At the HSE06 on r2SCAN geometries level, an O atom (bonded to 3 Ga; 3.43 Å from the defect) at an O vacancy (charge +2; the missing O was bonded to 3 Ga; nearest metals Ga at 1.8 Å, Ga at 2.0 Å, Ga at 2.4 Å, Ga at 3.2 Å and Ga at 3.2 Å) in amorphous ternary oxide containing gallium and zinc in a mole ratio of 5 to 1 (remark: such values missed their lab check; a learned potential made the glass) shows an oxygen-17 quadrupolar coupling C_Q of 4.52 MHz.
According to HSE06 on r2SCAN geometries, an O atom (bonded to 4 In; 3.43 Å from the defect) at an O vacancy (charge +2; the missing O was bonded to 3 In; nearest metals In at 2.2 Å, In at 2.5 Å, In at 3.1 Å, Ga at 3.5 Å and In at 3.5 Å) in amorphous indium gallium zinc oxide with an atomic ratio of In:Ga:Zn = 3:1:1 (remark: such values missed their lab check; a learned potential made the glass) has an oxygen-17 quadrupolar coupling C_Q of -1.87 MHz.